Simulation summary

Formula, Space group, Theory, n-type doping limit below the CBM [eV], "Fermi-level limit for hole doping, measured upward from the top of the valence band [eV]", Lower of the n-type and p-type doping limits [eV]
NaLi2Mg6Ga3Te12, "P1, no. 1", "the study of doping limits (r²SCAN+rVV10, against HSE06's band edges)", 0.69, 0.62, 0.62